transition state of the gas-phase abstraction Cu(dmap)2 + H → Cu(CH3N(CH3)CHCH(CH3)O)(dmap) + H2, singlet path; dmap: 1-dimethylamino-2-propoxide; ωB97X-D3(BJ); modulus of the imaginary frequency ω‡ 567 cm^-1; additional inter-reactant Cu–H bond distance 1.74 angstrom; Cu-H MBO (additional reactant–reactant bond) 0.33; total Hirshfeld charge of the reactant 1 fragment 0.02 e
transition state of the gas-phase oxidative addition Ru(dmbd)(CO)2 + CH3CH2I → Ru(C2H5)(dmbd)I(CO)2, singlet path; dmbd: 2,3-dimethylbutadiene; ωB97X-D3(BJ); modulus of the imaginary frequency ω‡ 461 cm^-1; total Hirshfeld charge of the reactant 1 fragment 0.00 e
the transition state of the gas-phase reaction Si(OCH3)3(CH2CH2CH3) + cyclo[NHSiH2NHSiH2] → Si(OCH3)2(CH2CH2CH3)(cyclo[NSiH2NHSiH2]) + CH3OH, singlet path; second reactant: a molecular model of a silazane ring of two Si; surface modeled: silicon nitride; ωB97X-D3(BJ); modulus of the imaginary frequency ω‡ 1154 cm^-1; total Hirshfeld charge of the reactant 1 fragment -0.10 e
transition state of the gas-phase oxygen transfer CuCl + N2O → CuOCl + N2, on the triplet potential energy surface, elementary step 1 of 2; ωB97X-D3(BJ); modulus of the imaginary frequency ω‡ 129 cm^-1; additional inter-reactant Cu–N bond distance 1.86 angstrom; Cu-N MBO (additional reactant–reactant bond) 0.85; total Hirshfeld charge of the reactant 1 fragment 0.21 e; net spin population (α − β) on the first reactant moiety 0.67
transition state of the gas-phase reaction Ru(C2H5)Cp(CO)2 + Si(OH)(NH2)3 → Ru(OSi(NH2)3)Cp(CO)2 + C2H6, singlet path; second reactant: a molecular model of a silanol on nitride; surface modeled: silicon nitride; ωB97X-D3(BJ); modulus of the imaginary frequency ω‡ 1122 cm^-1; additional inter-reactant Ru–H bond distance 1.86 angstrom; Ru-H MBO (additional reactant–reactant bond) 0.19; total Hirshfeld charge of the reactant 1 fragment 0.25 e
transition state of the gas-phase ligand exchange Cu(Me-amd) + AlH3 → CuH + AlH2(Me-amd), singlet path, step 2 of 2; Me-amd: N,N'-dimethylacetamidinate; ωB97X-D3(BJ); modulus of the imaginary frequency ω‡ 143 cm^-1; additional inter-reactant Cu–Al bond distance 2.52 angstrom; Cu-Al MBO (additional reactant–reactant bond) 0.28; total Hirshfeld charge of the reactant 1 fragment 0.25 e
transition state for gas-phase ligand exchange between SiH(CH3)3 and Al(CH3)3 to give Si(CH3)4 and AlH(CH3)2, singlet reaction channel; ωB97X-D3(BJ); modulus of the imaginary frequency ω‡ 248 cm^-1; additional inter-reactant Si–Al bond distance 2.68 angstrom; Si-Al MBO (additional reactant–reactant bond) 0.27; total Hirshfeld charge of the reactant 1 fragment 0.05 e
saddle point for the gas-phase HfF4 + HI → HfF3I + HF protonolysis reaction, singlet reaction channel; ωB97X-D3(BJ); modulus of the imaginary frequency ω‡ 609 cm^-1; total Hirshfeld charge of the reactant 1 fragment -0.09 e
the transition state of the gas-phase ligand exchange Rh(C2H4)2Cp + AlCl3 → Rh(C2H4)2Cl + AlCpCl2, singlet path, step 1 of 2; ωB97X-D3(BJ); modulus of the imaginary frequency ω‡ 42 cm^-1; total Hirshfeld charge of the reactant 1 fragment 0.33 e
the transition state of the gas-phase addition WOF4 + BH3 → WH(BH2O)F4, singlet path, step 2 of 2; ωB97X-D3(BJ); modulus of the imaginary frequency ω‡ 99 cm^-1; total Hirshfeld charge of the reactant 1 fragment -0.06 e
transition state of the gas-phase reaction HN(CH3)2 + Si(OH)(OSiH3)3 → H2O + Si(OSiH3)3(N(CH3)2), singlet path, step 2 of 2; second reactant: a molecular model of a lone silanol; surface modeled: silica; ωB97X-D3(BJ); modulus of the imaginary frequency ω‡ 384 cm^-1; total Hirshfeld charge of the reactant 1 fragment 0.32 e
transition state of the gas-phase reaction Hf(MeCp)2(CH3)2 + cyclo[NHSiH2NHSiH2] → Hf(cyclo[NSiH2NHSiH2])(MeCp)2(CH3) + CH4, singlet path; second reactant: a molecular model of a silazane ring of two Si; surface modeled: silicon nitride; ωB97X-D3(BJ); modulus of the imaginary frequency ω‡ 1142 cm^-1; additional inter-reactant Hf–H bond distance 2.14 angstrom; Hf-H MBO (additional reactant–reactant bond) 0.23; total Hirshfeld charge of the reactant 1 fragment 0.09 e
saddle point for the gas-phase TaBr5 + N2H4 → Ta(NH2NH)Br4 + HBr protonolysis reaction, step 1 of 2 on the singlet surface; ωB97X-D3(BJ); modulus of the imaginary frequency ω‡ 44 cm^-1; additional inter-reactant Br–H bond distance 2.17 angstrom; Br-H MBO (additional reactant–reactant bond) 0.22; total Hirshfeld charge of the reactant 1 fragment -0.37 e
transition state for gas-phase addition of NH3 to MoO2I2 to form Mo(NH2O)(OH)I2, on the triplet potential energy surface, elementary step 2 of 2; ωB97X-D3(BJ); modulus of the imaginary frequency ω‡ 420 cm^-1; total Hirshfeld charge of the reactant 1 fragment -0.48 e; net spin population (α − β) on the first reactant moiety 1.94
the transition state of the gas-phase protolysis AlH(CH3)2 + CH3OH → AlH(CH3O)(CH3) + CH4, singlet path; ωB97X-D3(BJ); modulus of the imaginary frequency ω‡ 1278 cm^-1; additional inter-reactant Al–H bond distance 1.80 angstrom; Al-H MBO (additional reactant–reactant bond) 0.14; total Hirshfeld charge of the reactant 1 fragment -0.02 e
transition state of the gas-phase reaction HfCpCl3 + Si(NH2)4 → Hf(NH2)Cl3 + Si(NH2)3(cyclo[CHCHCHCHCH]), singlet path, step 2 of 2; second reactant: a molecular model of an amino group; surface modeled: silicon nitride; ωB97X-D3(BJ) (remark: another of the model's groups binds in the highest saddle, which may lie too low); modulus of the imaginary frequency ω‡ 32 cm^-1; additional inter-reactant Hf–N bond distance 2.35 angstrom; Hf-N MBO (additional reactant–reactant bond) 0.46; total Hirshfeld charge of the reactant 1 fragment -0.11 e